Simulation summary

GGA-PBE gives NbW₂Si₆ (Fmmm) (uniaxially strained by -2% along [001]) a density of states within about 0.2 eV of the Fermi level of 0.268 states/eV per atom.

GGA-PBEsol gives K₂ZrMoO₆ (P4/mmm) a density of states within about 0.2 eV of the Fermi level of 0.110 states/eV per atom.

PBE+U predicts that HoB₂ (P6/mmm) ((0001) biaxial strain, ε∥ = +2%, ε⊥ = 0) (remark: doubtful) has a density of states within about 0.2 eV of the Fermi level of 0.313 states/eV per atom and a spin polarisation near the Fermi level of -0.82 %.

PET-OMat-S (machine-learned potential) gives VNiSi₄ (R3̄m) a bulk modulus of 132 GPa.